{"formula": "gaseous SnF(hmds)", "case": "name: (bis(trimethylsilyl)amido)fluorotin", "xc": "ωB97M-V//ωB97X-D3(BJ)", "N 2p share of the orbital emptied by vertical ionization [%]": 59, "C 2p share of the orbital emptied by vertical ionization [%]": 24, "Sn 5p share of the orbital emptied by vertical ionization [%]": 6, "root-mean-square radius of the orbital emptied by vertical ionization [Å]": 2.0}
{"formula": "gaseous Sb(NEtMe)2(OH)", "case": "name: bis(ethylmethylamido)(hydroxo)antimony", "xc": "ωB97M-V//ωB97X-D3(BJ)", "N 2p share of the orbital emptied by vertical ionization [%]": 66, "H 1s share of the orbital emptied by vertical ionization [%]": 13, "Sb 5p share of the orbital emptied by vertical ionization [%]": 8, "C 2p share of the orbital emptied by vertical ionization [%]": 5, "root-mean-square radius of the orbital emptied by vertical ionization [Å]": 1.9}